Calculated properties

Within HSE06+SOC, electrons in MgOs3B4 (space group Cmcm) is found to have a S (600 K, doping 1e+18 cm⁻³) of -2 μV K⁻¹, a S (600 K, doping 1e+19 cm⁻³) of -2 μV K⁻¹, a S (600 K, doping 1e+20 cm⁻³) of -1 μV K⁻¹ and a S (600 K, doping 1e+21 cm⁻³) of 4 μV K⁻¹. Free carriers (electrons) in beta-InSe was studied in HSE06+SOC, where its S (600 K, doping 1e+20 cm⁻³) equals -53 μV K⁻¹. Within HSE06+SOC, electrons in NaScSi2O6 (space group C2/c) (remark: The electrons are so heavy that they may hop rather than move in bands, which the calculation assumes) is found to have a S (600 K, doping 1e+18 cm⁻³) of -818 μV K⁻¹, a S (600 K, doping 1e+19 cm⁻³) of -620 μV K⁻¹, a S (600 K, doping 1e+20 cm⁻³) of -422 μV K⁻¹ and a S (600 K, doping 1e+21 cm⁻³) of -224 μV K⁻¹. Mobile holes (h⁺) in lutetium zinc oxide Lu<sub>2</sub>ZnO<sub>4</sub> (space group C2/m) was studied in HSE06+SOC, where its S (600 K, doping 1e+18 cm⁻³) equals 691 μV K⁻¹, its S (600 K, doping 1e+19 cm⁻³) equals 493 μV K⁻¹, its S (600 K, doping 1e+20 cm⁻³) equals 300 μV K⁻¹ and its S (600 K, doping 1e+21 cm⁻³) equals 138 μV K⁻¹. Within HSE, mobile holes (h⁺) in yttrium tungsten oxide Y<sub>2</sub>WO<sub>6</sub> (space group P2<sub>1</sub>2<sub>1</sub>2<sub>1</sub>) (remark: The holes are so heavy that they may hop rather than move in bands, which the calculation assumes) is found to have a S (600 K, doping 1e+18 cm⁻³) of 772 μV K⁻¹, a S (600 K, doping 1e+19 cm⁻³) of 574 μV K⁻¹, a S (600 K, doping 1e+20 cm⁻³) of 376 μV K⁻¹ and a S (600 K, doping 1e+21 cm⁻³) of 186 μV K⁻¹. Free carriers (electrons) in BaIn<sub>2</sub>Se<sub>2</sub>S<sub>2</sub> (space group Cccm) was studied in HSE06+SOC, where its S (600 K, doping 1e+21 cm⁻³) equals -55 μV K⁻¹. Within HSE06+SOC, free carriers (electrons) in Be<sub>2</sub>Sn<sub>2</sub>AsP<sub>3</sub> (space group C2) is found to have a S (600 K, doping 1e+18 cm⁻³) of -560 μV K⁻¹, a S (600 K, doping 1e+19 cm⁻³) of -363 μV K⁻¹, a S (600 K, doping 1e+20 cm⁻³) of -181 μV K⁻¹ and a S (600 K, doping 1e+21 cm⁻³) of -81 μV K⁻¹. Within HSE, electrons in PrPt2 (space group Fd-3m) is found to have a S (600 K, doping 1e+18 cm⁻³) of 16 μV K⁻¹, a S (600 K, doping 1e+19 cm⁻³) of 16 μV K⁻¹, a S (600 K, doping 1e+20 cm⁻³) of 15 μV K⁻¹ and a S (600 K, doping 1e+21 cm⁻³) of 10 μV K⁻¹. Free carriers (electrons) in zinc indium gallium oxide Zn<sub>2</sub>InGaO<sub>5</sub> (space group P6<sub>3</sub>/mmc) was studied in r²SCAN+SOC, where its S (600 K, doping 1e+20 cm⁻³) equals -67 μV K⁻¹. Mobile holes (h⁺) in inverse spinel MgGa<sub>2</sub>O<sub>4</sub> (space group Imma) was studied in HSE06+SOC, where its S (600 K, doping 1e+18 cm⁻³) equals 802 μV K⁻¹, its S (600 K, doping 1e+19 cm⁻³) equals 603 μV K⁻¹, its S (600 K, doping 1e+20 cm⁻³) equals 407 μV K⁻¹ and its S (600 K, doping 1e+21 cm⁻³) equals 224 μV K⁻¹. Within r²SCAN+SOC, free carriers (electrons) in Sr<sub>3</sub>B<sub>6</sub>O<sub>11</sub>F<sub>2</sub> (space group P2<sub>1</sub>) is found to have a S (600 K, doping 1e+21 cm⁻³) of -39 μV K⁻¹. Mobile holes (h⁺) in Cd<sub>2</sub>OS (space group I-42d) was studied in HSE06+SOC, where its S (600 K, doping 1e+18 cm⁻³) equals 674 μV K⁻¹, its S (600 K, doping 1e+19 cm⁻³) equals 477 μV K⁻¹, its S (600 K, doping 1e+20 cm⁻³) equals 289 μV K⁻¹ and its S (600 K, doping 1e+21 cm⁻³) equals 147 μV K⁻¹. Within HSE06+SOC, holes in AgPSe3 (space group C2/m) is found to have a S (600 K, doping 1e+18 cm⁻³) of 718 μV K⁻¹, a S (600 K, doping 1e+19 cm⁻³) of 520 μV K⁻¹, a S (600 K, doping 1e+20 cm⁻³) of 323 μV K⁻¹ and a S (600 K, doping 1e+21 cm⁻³) of 138 μV K⁻¹. Within HSE06+SOC, free carriers (electrons) in double perovskite La<sub>2</sub>MgGeO<sub>6</sub> is found to have a S (600 K, doping 1e+18 cm⁻³) of -658 μV K⁻¹, a S (600 K, doping 1e+19 cm⁻³) of -460 μV K⁻¹, a S (600 K, doping 1e+20 cm⁻³) of -264 μV K⁻¹ and a S (600 K, doping 1e+21 cm⁻³) of -91 μV K⁻¹. Free carriers (electrons) in tysonite LaF<sub>3</sub> (space group P-3c1) was studied in HSE06+SOC (remark: The electrons are so heavy that they may hop rather than move in bands, which the calculation assumes), where its S (600 K, doping 1e+18 cm⁻³) equals -883 μV K⁻¹, its S (600 K, doping 1e+19 cm⁻³) equals -685 μV K⁻¹, its S (600 K, doping 1e+20 cm⁻³) equals -486 μV K⁻¹ and its S (600 K, doping 1e+21 cm⁻³) equals -288 μV K⁻¹. Within HSE06+SOC, mobile holes (h⁺) in Bi<sub>6</sub>GeSe<sub>10</sub> (space group R-3m) is found to have a S (600 K, doping 1e+18 cm⁻³) of 14 μV K⁻¹. Within HSE06+SOC, mobile holes (h⁺) in MoAl<sub>5</sub> intermetallic (space group P6<sub>3</sub>22) is found to have a S (600 K, doping 1e+18 cm⁻³) of 5 μV K⁻¹, a S (600 K, doping 1e+19 cm⁻³) of 5 μV K⁻¹ and a S (600 K, doping 1e+20 cm⁻³) of 5 μV K⁻¹. Within HSE06+SOC, holes in CaNiF6 (space group R-3) (remark: The holes are so heavy that they may hop rather than move in bands, which the calculation assumes) is found to have a S (600 K, doping 1e+18 cm⁻³) of 877 μV K⁻¹, a S (600 K, doping 1e+19 cm⁻³) of 678 μV K⁻¹, a S (600 K, doping 1e+20 cm⁻³) of 480 μV K⁻¹ and a S (600 K, doping 1e+21 cm⁻³) of 281 μV K⁻¹. Mobile holes (h⁺) in Na<sub>2</sub>(NH<sub>3</sub>)<sub>2</sub>B<sub>12</sub>H<sub>12</sub> (space group P-3m1) was studied in HSE06+SOC (remark: The holes are so heavy that they may hop rather than move in bands, which the calculation assumes), where its S (600 K, doping 1e+18 cm⁻³) equals 868 μV K⁻¹, its S (600 K, doping 1e+19 cm⁻³) equals 670 μV K⁻¹, its S (600 K, doping 1e+20 cm⁻³) equals 472 μV K⁻¹ and its S (600 K, doping 1e+21 cm⁻³) equals 274 μV K⁻¹. Free carriers (electrons) in La<sub>4</sub>SiO<sub>8</sub> (space group Pnma) was studied in r²SCAN+SOC (remark: The electrons are so heavy that they may hop rather than move in bands, which the calculation assumes), where its S (600 K, doping 1e+18 cm⁻³) equals -783 μV K⁻¹, its S (600 K, doping 1e+19 cm⁻³) equals -584 μV K⁻¹, its S (600 K, doping 1e+20 cm⁻³) equals -386 μV K⁻¹ and its S (600 K, doping 1e+21 cm⁻³) equals -186 μV K⁻¹. Free carriers (electrons) in Sb<sub>4</sub>SiTe<sub>7</sub> (space group P-3m1) was studied in r²SCAN+SOC (remark: The undoped crystal's own electrons and holes change the coefficient by 10 μV/K or more up to 10¹⁹ per cm³ at 300 K, up to 10¹⁹ at 600 K and up to 10²⁰ at 900 K, and the second set's often at heavier doping and lower temperature too. Those values, of which some even have their sign reversed, hang on the gap, and on giving electrons and holes the same relaxation time. r2SCAN usually makes a gap too narrow. HSE06 gives these bands a gap of 0.08 eV), where its S (600 K, doping 1e+18 cm⁻³) equals 73 μV K⁻¹, its S (600 K, doping 1e+19 cm⁻³) equals -11 μV K⁻¹ and its S (600 K, doping 1e+20 cm⁻³) equals -133 μV K⁻¹. Within HSE06+SOC, electrons in Sr2ZnGe2OS6 (space group P-421m) is found to have a S (600 K, doping 1e+21 cm⁻³) of -48 μV K⁻¹. Within HSE06+SOC, holes in CdC7H2O6·3H2O (space group P1) is found to have a S (600 K, doping 1e+18 cm⁻³) of 764 μV K⁻¹, a S (600 K, doping 1e+19 cm⁻³) of 566 μV K⁻¹, a S (600 K, doping 1e+20 cm⁻³) of 368 μV K⁻¹ and a S (600 K, doping 1e+21 cm⁻³) of 176 μV K⁻¹. Free carriers (electrons) in Ca<sub>5</sub>P<sub>3</sub>F (space group P6<sub>3</sub>/mcm) was studied in HSE06+SOC, where its S (600 K, doping 1e+18 cm⁻³) equals -691 μV K⁻¹, its S (600 K, doping 1e+19 cm⁻³) equals -493 μV K⁻¹, its S (600 K, doping 1e+20 cm⁻³) equals -299 μV K⁻¹ and its S (600 K, doping 1e+21 cm⁻³) equals -124 μV K⁻¹.